Simulation summary

- Fe4Co2SiGe in P-4m2: PBEsol+DMFT largest lasting moment of a d shell in the paramagnet 2.480 μB, largest instantaneous moment of a d shell 2.699 μB
- Ba2AgIn2O6 in C2/m: LAK density of states within about 0.4 eV of the Fermi level 0.213 states/eV per atom
- ordered YSc₀.₅Al₀.₅N₂ in C2/m, no. 12: PET-OMat-S+D3(BJ) (machine-learned potential) lowest optical phonon at the zone centre (negative if imaginary) 109.2 cm⁻¹
- CoIr₃Ge₂ in P6̄m2, no. 187, pressurized to 6 GPa: r2SCAN calculated band gap 0.00 eV
- PbHgS₂ in P3m1, no. 156, fixed SnHgS₂ cell: r2SCAN density of states within about 0.2 eV of the Fermi level 0.120 states/eV per atom, elastic constant C11 76.30 GPa, elastic constant C12 32.53 GPa, elastic constant C13 4.21 GPa, elastic constant C33 8.40 GPa, elastic constant C44 -5.97 GPa
- LiHg2InSe2S2 in P-4, +1% biaxial strain in the (001) plane: r2SCAN electron effective mass 0.14 m_e
- Zr2VSi2 in P4/mbm: PBEsol density of states within about 0.2 eV of the Fermi level 0.569 states/eV per atom
- ZrRuSi in P6̄2m, no. 189, +1.5% uniaxial deformation along [112̄0]: r2SCAN refractive index at 193 nm 1.836, extinction coefficient at 193 nm 1.800
- LaZrNbO₆ in P3̄1c, no. 163: HSE06 bulk modulus 143 GPa
- Fe₅Al₃ in Im3̄m, no. 229: PBEsol+SOC magnetic moment 0.55 μB/atom
- ordered Mg₀.₂₅Cd₀.₅Zn₀.₂₅Te in R3m, no. 160, biaxial ε∥ = -1.5%, (0001) plane: r2SCAN strain normal to the (0001) plane 1.151 %
- Mg2Zn2TeS3 in Cm: PBEsol (remark: doubtful) hole mass (harmonic mean over directions) 0.427 m_e
- Bi₂TeO₆ in Cmce, no. 64: PBEsol electron effective mass 0.45 m_e
- LaIn2 in Cmmm: r²SCAN+SOC density of states within about 0.4 eV of the Fermi level 0.520 states/eV per atom
- LaPt₃Ge in P4mm, no. 99: HSE06 lowest optical phonon at the zone centre (negative if imaginary) 60.10 cm⁻¹
- C₇H₆ClNO₂ in P1̄, no. 2, pressurized to 3 GPa: rVV10 (remark: doubtful) electron effective mass 4.31 m_e